Computed values

| crystal | symmetry | case | method | result |
|---|---|---|---|---|
| AlV6Ge | Pm-3, No. 200 | - | r2SCAN meta-GGA | V/N 13 Å³ per atom |
| Nb4CrS8(0001) slab | P6_3/mmc, No. 194 | - | r2SCAN+rVV10 | vacuum work function 4.6 eV |
| CaNaCl3 | R-3, No. 148 | - | r2SCAN+rVV10 | net spin moment 0.0 μB per atom |
| AcN | P6_3mc, No. 186 | - | r2SCANh | computed bandgap energy 0.9 eV |
| Sn3NiY(201) slab | Pbcm, No. 57 | no spin | r2SCAN meta-GGA | γ_surf 0.9 J/m^2 |
| ZnMnSb(111) slab | P2_1/m, No. 11 | - | r2SCAN meta-GGA | γ_surf 0.8 J/m^2 |
| CuPN2 | I-42d, No. 122 | - | r2SCAN+rVV10 | V/N 9 Å³ per atom |
| Pb2NaS3(103) slab | Immm, No. 71 | - | r2SCAN meta-GGA | vacuum work function 5.0 eV |